DFT results

Within AM05, MgZnCd2O4 in Pmmm is found to have a computed band gap of 0.00 eV.
Within r²SCAN-L, a sheet of SnZnSeTe in P63mc (1 layer) is found to have a computed band gap of 1.54 eV.